DFT results

When neutral O_i in tetragonal Co9B2Ge4 [I-42m, No. 121] (30-atom supercell) is calculated with DFT (PBEsol), the density of states within about 0.4 eV of the Fermi energy is 0.900 states/eV per atom, the spin polarisation near the Fermi level is -9.36 %, the total magnetization of the cell is 3.58 Bohr magnetons and the largest atomic spin magnetic moment is 0.401 Bohr magnetons. We ran HSE06 hybrid DFT on P_N in cubic Sn2La6NO [Fm-3m, No. 225] (substitution level 1/4) and found that its density of states within about 0.4 eV of the Fermi energy is 0.618 states/eV per atom. When neutral V_Al (site 1 of 3) in tetragonal Al4PdPt3Sr2 [P-4m2, No. 115] (30-atom supercell) is calculated with HSE06 hybrid DFT, the density of states within about 0.4 eV of the Fermi energy is 0.374 states/eV per atom. We ran BEEF-vdW on Sb_Nb in δ′-NbN [P63/mmc, No. 194] (substitution level 1/18) and found that its density of states within about 0.4 eV of the Fermi energy is 0.250 states/eV per atom. We ran HSE06 hybrid DFT on Ba_Sr (16-fold site) in tetragonal Pd5Sr2P2 [P4/mmm, No. 123] (substitution level 1/8) and found that its density of states within about 0.4 eV of the Fermi energy is 0.326 states/eV per atom. When Pt substituting for Co (next to 3 Co and 5 Ni) in Y2Co5Ni5 [Pmmm] (1 in 10) is calculated with DFT (PBEsol), the density of states within about 0.4 eV of the Fermi energy is 1.244 states/eV per atom, the spin polarisation near the Fermi level is -49.62 %, the total magnetization of the cell is 15.69 Bohr magnetons and the largest atomic spin magnetic moment is 1.526 Bohr magnetons. When rhombohedral InRh8Ca3 [R3m, No. 160] is calculated with BEEF-vdW, the density of states within about 0.4 eV of the Fermi energy is 1.018 states/eV per atom. When neutral Ti_Si (site 1 of 2) in triclinic Nb8Ti2Ge3Si3 [P1, No. 1] (32-atom supercell) is calculated with r²SCAN+D3(BJ)-ATM+SOC, the density of states within about 0.4 eV of the Fermi energy is 0.642 states/eV per atom. We ran rVV10 on neutral Vac_Pt (site 1 of 3) in triclinic Pt3V2Se5Te5 [P1, No. 1] (30-atom supercell) and found that its density of states within about 0.4 eV of the Fermi energy is 0.467 states/eV per atom, its spin polarisation near the Fermi level is 29.61 %, its total magnetization of the cell is 2.798 Bohr magnetons and its largest atomic spin magnetic moment is 1.130 Bohr magnetons. When Ge substituting for Al in V2AlC MAX phase [P63/mmc] (1 in 8) is calculated with HSEsol, the density of states within about 0.4 eV of the Fermi energy is 0.380 states/eV per atom. We ran r²SCAN+rVV10 on Sn substituting for Pt in L10 CoPt [P4/mmm] (1 in 16) and found that its density of states within about 0.4 eV of the Fermi energy is 0.789 states/eV per atom, its spin polarisation near the Fermi level is -64.91 %, its total magnetization of the cell is 37.9 Bohr magnetons and its largest atomic spin magnetic moment is 2.163 Bohr magnetons. When neutral Co_Si in orthorhombic CoTaSi [Pnma, No. 62] (24-atom supercell) is calculated with r²SCAN+rVV10, the density of states within about 0.4 eV of the Fermi energy is 0.535 states/eV per atom. We ran DFT (PBEsol) on neutral O_i in monoclinic Sn2Ge3 [Cm, No. 8] (30-atom supercell) and found that its density of states within about 0.4 eV of the Fermi energy is 0.094 states/eV per atom. When tetragonal Mo3W [P4/mmm, No. 123] is calculated with DFT (PBEsol), the density of states within about 0.4 eV of the Fermi energy is 0.630 states/eV per atom. We ran DFT (PBEsol) on Sc5Te3 [P63/mcm] and found that its density of states within about 0.4 eV of the Fermi energy is 0.854 states/eV per atom, its polycrystalline shear modulus in the Voigt-Reuss-Hill approximation is 32.14 GPa, its modulus of elasticity (Hill average) is 84.66 GPa, its c11 is 130.3 GPa, its c12 is 70.30 GPa and its c13 is 34.52 GPa. When Cd_Zn (next to 12 Ni, 1 Zn and 3 Zr) in trigonal Zn3Ni8Zr [P3m1, No. 156] (substitution level 1/9) is calculated with HISS, the density of states within about 0.4 eV of the Fermi energy is 0.495 states/eV per atom.